compound & system & functional & remark & result \\
\hline
individual Cu adatom on a one-atom-thick Co overlayer lattice-matched to its Cu(111) substrate & - & RPBE & not checked against measurements; the added element's arrangement is assumed & lowest hopping diffusion barrier 0.050 eV \\
parallel bilayer of WSi2N4 on MoSi2N4 in AbBcBbA CaAbAaC stacking & sites lettered from the bottom, anions in capitals, strained to a common lattice & r2SCAN+rVV10 & not checked against measurements & energy relative to AbBcBbA BcCaCcB stacking -0.04 meV per unit cell; vertical separation between the closest atomic planes of neighboring layers 2.994 Å; potential step ΔV (upper minus lower vacuum) -131.1 mV; rigid-layer shear mode frequency 17.1 1/cm; interlayer breathing frequency ωLB in the rigid-layer model 31.3 1/cm; areal density of electrons transferred from the bottom to the top layer 2.63 ×10¹² cm⁻² \\
atomic O adsorbed on α-cristobalite SiO2(101) with 4.9 NH2 per nm² & coverage 0.61 per nm², reacted: NOH2 (with NH2 from the surface, on Si) & ωB97M-V//r2SCAN+rVV10 & not checked against measurements; the surface is metastable, as it has a lower form; other products may be lower & energy of reactive adsorption from the gas phase, negative for exothermic adsorption -3.10 eV \\
the gas-phase dissociation ZrPhCl3 → ZrPhCl2 + Cl & - & r2SCAN-D4//ωB97X-D3(BJ) & not checked against measurements & BDE at 0 K 5.13 eV \\